DFT results

prereaction complex for the insertion MoI₄(g) + SiF₂(g) → Mo(SiF₂I)I₃(g), triplet state; ωB97X-D3(BJ); Mo–I distance (bond broken in the reaction): 2.61 Å; MBO of the Mo–I bond that breaks in the reaction: 0.99; Mo–Si distance (bond formed in the reaction): 3.49 Å; Mayer bond order of the new Mo–Si bond made by the reaction: 0.05; Si–I distance (bond formed in the reaction): 2.93 Å; Mayer bond order of the new Si–I bond made by the reaction: 0.39
TS of the protolysis MoI₄(g) + CH₃OH(g) → Mo(CH₃O)I₃(g) + HI(g), S = 1 pathway; ωB97X-D3(BJ); breaking Mo–I bond length: 2.90 Å; Mo–I Mayer BO (bond being broken): 0.57; breaking H–O bond length: 1.45 Å; H–O Mayer BO (bond being broken): 0.17; interatomic distance R(Mo-O) of the incipient bond: 1.92 Å; MBO(Mo···O) for the bond being formed: 0.77